triclinic Rb₂MgZn₂Si₂H₁₀ (space group P1̄) by r²SCANh -> calculated Eg 3.1 eV
monoclinic Li₄Sr₂YAlSiN₆ (space group Cm) by r2SCAN -> shear modulus G 66 GPa, elastic modulus (E) 162 GPa
tetragonal Ba₅Pt₂Ga₂O₅ (space group P4/nmm) by r2SCAN -> mass density 7.74 g cm⁻³, ΔE vs. competing phases 39 meV/atom, cohesive energy 5.09 eV/atom, N(EF) 0.16 per eV per atom
cubic CaPdGe₃ (space group Pm3̄n) by r2SCAN -> magnetic moment 0.0 μ_B/atom
Y5BiSb4 (space group I4/m) by r2SCAN -> mass density 6.26 g cm⁻³, ΔE vs. competing phases 2 meV/atom, cohesive energy 4.65 eV/atom, N(EF) 0.11 per eV per atom
rhombohedral Ba₃Sb₂Te₆ (space group R3̄c), (0001) slab by r2SCAN -> valence band maximum below the vacuum level 4.5 eV
monoclinic Hf₃Mo₉N₁₆ (space group P2/m), oxygen dissolved at low concentration by r2SCAN -> enthalpy of solution of O substituting for N at the solubility limit 1.00 eV, relaxation volume of O on the N site 1.6 Å3
tetragonal ScTi₁₅O₃₂ (space group I4̄m2) by r2SCAN -> magnetic moment 0.0 μ_B/atom